SevenNet-l3i5 (machine-learned potential) predicts that NbRuCu(110) surface (space group I4mm) (9.1 Å film) has a surface energy of 1.93 J/m2.

r2SCAN meta-GGA gives ScCuSnSe$_2$Te (space group Cmcm) a volume of 24.1 Å³/atom.

r2SCAN meta-GGA predicts that a Ca substitutional on In (CaIn) in delafossite AgInO$_2$ (1 in 7) has a substitution energy of -1.48 eV.

r2SCAN meta-GGA predicts that CaMgSb$_2$(100) surface (space group Pmmn) (8.7 Å film) has a mean distance to the nearest neighbour of 2.908 Å, a distance between the film's outermost nuclei of 6.779 Å and a shortest distance between two atoms of 2.711 Å.

HSE06 hybrid DFT gives the (010) surface of SnO (space group P212121) (13.6 Å film) a surface energy of 0.47 J/m2.

r2SCAN meta-GGA predicts that Pt$_2$Al (space group Pnma) has a volume of 14.6 Å³/atom.

HSE06 hybrid DFT predicts that Au substituting for Sc (site 1 of 2) in Sc2S3 (space group Fddd) (1 in 16) has a substitution energy of 6.74 eV.

r2SCAN meta-GGA gives a Na substitutional on Ca (NaCa) in Ba$_3$Sr$_3$Ca (space group P6$_3$/m) (16.7% Na) a lattice constant a of 11.53 Å, a lattice constant c of 7.097 Å, a mean distance from the doped site to its 12 nearest neighbours of 4.312 Å and a change in volume per atom of 0.077 %.

rVV10 predicts that an atomically thin sheet of InGa$_5$Se$_5$S (space group Cm) (1 layer) has a cleavage energy of 0.32 J/m2.

r2SCAN meta-GGA gives GeSiC (space group I-4m2) a lattice constant a of 3.382 Å, a lattice constant c of 14.66 Å, a density of 4.464 g/cm³, a mean distance to the nearest neighbour of 2.033 Å and a shortest distance between two atoms of 1.973 Å.

HSE06 hybrid DFT predicts that Ge$_3$SiC(010) surface (space group Cm) (7.3 Å film) has an ionization potential of 5.03 eV.

DFT (PBEsol) predicts that GdCu$_2$Si$_2$(100) surface (space group I4/mmm) (5.9 Å film) has a work function of 4.20 eV.